compound & symmetry & system & method & E$_{f}$ [eV] \\
\hline
Ge$_{3}$C & R3m, no. 160 & neutral Ge-site vacancy (next to 1 C), 28-atom cell, Ge-rich growth conditions & GGA-PBEsol & -0.35 \\